rutile-type ZrO2
functional: r2SCAN
cell parameter a: 4.870 angstrom
cell length c: 3.260 angstrom
D_calc: 5.293 g/cc
avg. NN distance rNN: 2.106 angstrom
shortest O–neighbor distance in the first coordination shell: 2.106 angstrom
maximum first-shell O–neighbour separation r_max: 2.109 angstrom
experimental value: ZrO2 (α, P21/c): density = 5.68 g/cm³

trigonal WMo3S6Te2 in P3m1, +1.2% biaxial strain in the (0001) plane
functional: r²SCAN+rVV10
cell parameter a: 3.298 angstrom
cell length c: 25.71 angstrom
D_calc: 6.303 g/cc
avg. NN distance rNN: 2.473 angstrom
shortest S–neighbor distance in the first coordination shell: 2.416 angstrom
maximum first-shell S–neighbour separation r_max: 2.435 angstrom

tetragonal Mg3Zn2Te5 in I-4m2, +1.5% uniaxial strain along [001]
functional: r2SCAN
cell parameter a: 4.435 angstrom
cell length c: 32.31 angstrom
D_calc: 4.398 g/cc
avg. NN distance rNN: 2.722 angstrom
shortest Te–neighbor distance in the first coordination shell: 2.678 angstrom
maximum first-shell Te–neighbour separation r_max: 2.790 angstrom

IF3 in Cmc21, at 4 GPa
functional: rVV10
cell parameter a: 5.131 angstrom
b: 7.095 angstrom
cell length c: 6.663 angstrom
D_calc: 5.035 g/cc
avg. NN distance rNN: 2.010 angstrom
shortest F–neighbor distance in the first coordination shell: 1.939 angstrom

monoclinic Mo3Ni2 in C2/m
functional: PBEsol
cell parameter a: 12.42 angstrom
b: 4.231 angstrom
cell length c: 2.574 angstrom
D_calc: 10.15 g/cc
avg. NN distance rNN: 2.522 angstrom
conventional unit-cell parameter β: 101.3 °

tetragonal BaSi2 in I41/amd
functional: r2SCAN
cell parameter a: 4.675 angstrom
cell length c: 14.17 angstrom
D_calc: 4.150 g/cc
avg. NN distance rNN: 2.665 angstrom
experimental value: BaSi2 (orthorhombic BaSi2 type, Pnma): density = 3.68 g/cm³

tetragonal TiNi2Si2 in I4/mmm, at 10 GPa
functional: r2SCAN
cell parameter a: 3.513 angstrom
cell length c: 9.804 angstrom
D_calc: 6.078 g/cc
avg. NN distance rNN: 2.312 angstrom
⟨d⟩ from the Ti site to its 16 NNs: 2.868 angstrom

BaSrSi in F-43m
functional: r2SCAN
cell parameter a: 7.838 angstrom
D_calc: 3.490 g/cc
avg. NN distance rNN: 3.394 angstrom